Simulation summary

Bi4BaO6Br2 (space group I4/mmm), holes
functional: r²SCAN with spin–orbit coupling
remark: The undoped crystal's own electrons and holes change the coefficient by 10 μV/K or more up to 10²¹ per cm³ at 300 K, up to 10²¹ at 600 K and up to 10²¹ at 900 K, and the second set's often at heavier doping and lower temperature too. Those values, of which some even have their sign reversed, hang on the overlap, and on giving electrons and holes the same relaxation time. r2SCAN can close a real gap. HSE06 gives these bands a gap of 0.05 eV
max. power factor/τ (T = 300 K): 0.12 ×10¹⁰ W/(m K² s)
max. power factor/τ (T = 600 K): 0.37 ×10¹⁰ W/(m K² s)
max. power factor/τ (T = 900 K): 0.38 ×10¹⁰ W/(m K² s)

YBiAs2O8 (space group I-4m2), holes
functional: r²SCAN with spin–orbit coupling
max. power factor/τ (T = 300 K): 15 ×10¹⁰ W/(m K² s)
max. power factor/τ (T = 600 K): 30 ×10¹⁰ W/(m K² s)
max. power factor/τ (T = 900 K): 43 ×10¹⁰ W/(m K² s)